CaIn2PbBr6 (R3, no. 146), +3% uniaxial deformation along [0001] / r²SCAN+SOC / strain energy 0.963 meV per atom / applied uniaxial stress (σ > 0 for tension) 0.284 GPa
Al3PAsSb (C222, no. 21) / PBEsol (remark: doubtful) / static dielectric constant 12.1
CaMnBr6 (C2, no. 5) / HSE06 / total magnetic moment per atom 0.38 μB per atom
NiAu5Pd2 (C222, no. 21) / vdW-DF-cx (remark: doubtful: it includes the strain energy of another functional's geometry) / ΔE_mix vs. I4/mmm Ni3Pd and I4/mmm Au3Pd 55.11 meV per atom